Computed values

When a P–H defect pair (P_{Si}–H_{i}) in 4H-silicon carbide (P63mc) is calculated with HSE (remark: shallow levels aren't counted), the most positive stable net charge is 2 e and the lowest stable charge state is 0 e.
When a (100)-oriented CaFe2O4-type BaGd2O4 surface (terminated by half a plane of Ba, with O beneath) is calculated with r²SCAN, the filled surface-state level above Ev is 0.16 eV, the unoccupied surface-state depth (Ec − Ess) is 1.14 eV and the isotropic surface stress f (tensile positive) is 0.3 N/m.
When a (201)-oriented alpha-strontium metatantalate surface (terminated by 2 O, with SrO2 beneath, from the bulk band edges) is calculated with HSE, the electron affinity (EA) is 2.4 eV.
We ran HSE on a (11-22)-oriented trigonal SrGeWO6 surface (P312) (terminated by half a plane of O, with O, half a plane of O and SrGeW beneath, from the bulk band edges) and found that its electron affinity (EA) is 5.1 eV.
When the (103) surface of LaIr2Si2 (I4/mmm) (ending in Ir over Si) is calculated with r²SCAN, the Ir surface-atom displacement along the outward normal, referenced to the slab center is -0.40 Å.
When a (001)-oriented orthorhombic Sr3Ag4In4 surface (Immm) (terminated by half a plane of SrAg2, with Sr beneath) is calculated with r²SCAN, the isotropic surface stress f (tensile positive) is 0.2 N/m.
When tetragonal U2PtC2 (I4/mmm) is calculated with r²SCAN, the magnetization M is 0.6 Bohr magnetons per atom.
We ran r²SCAN on a neutral vacant B site in orthorhombic NbRuB (Pmma) (2e site (0.25, 0, 0.55), under B-rich conditions) and found that its formation energy E_f is 1.1 eV.